Q: What does HSE06 give for Rh2WO6 (P42/mnm)?
A: The computed minimum vertical gap between the valence and conduction bands is 1.34 eV.